Simulation summary

With rSCAN, we obtain for trigonal SrSc2HfO6 in P-3m1 (remark: doubtful: it includes the strain energy of another functional's geometry) a formation energy per atom of -3.60 eV/atom.
Calculations on hexagonal Ti6CN5 in P-6m2 with DFT (PBEsol) yield a formation energy per atom of -1.34 eV/atom.
With SevenNet-l3i5+D3(BJ) (machine-learned potential), we obtain for cubic Na2SrOsO6 in Fm-3m a formation energy per atom of -1.54 eV/atom.
With DFT (r2SCAN), we obtain for cubic Pt4In7Sn in P-43m a formation energy per atom of -0.59 eV/atom.
Calculations on monoclinic In4Al2NSb5 in Pm with r²SCAN+SOC (remark: doubtful: it includes the strain energy of another functional's geometry) yield a formation energy per atom of -0.09 eV/atom.
Calculations on rhombohedral BaPdAlGa in R3m with DFT-LDA (remark: doubtful: it includes the strain energy of another functional's geometry) yield a formation energy per atom of -0.54 eV/atom.
Calculations on tetragonal BaMgIn3 in I-4m2 with DFT (PBEsol) yield a formation energy per atom of -0.40 eV/atom.
Calculations on InGaS2 in I4/mcm with PET-OMAD-S (machine-learned potential) yield a formation energy per atom of -0.60 eV/atom.
With hybrid DFT (HSE06), we obtain for cubic ordered V3Al0.5Ga0.5 in Pm-3 (remark: doubtful: it includes the strain energy of another functional's geometry) a formation energy per atom of -0.19 eV/atom.
With r²SCAN+D3(BJ)-ATM, we obtain for cubic CuGaC4N4 in P-43m a formation energy per atom of 0.28 eV/atom.
Calculations on monoclinic CuCdGaS3 in Cm with DFT (r2SCAN) yield a formation energy per atom of -0.72 eV/atom.
Calculations on tetragonal Y2RhNi in P4/mmm with DFT (r2SCAN) yield a formation energy per atom of -0.61 eV/atom.